akimotoite (magnesium metasilicate) (R-3), -3% uniaxial strain along [1-100] by PET-OMAD-S (machine-learned potential) → E$_{strained}$ − E$_{unstrained}$ 9.382 meV atom⁻¹, longitudinal stress in uniaxial tension (+) or compression (−) -11.37 GPa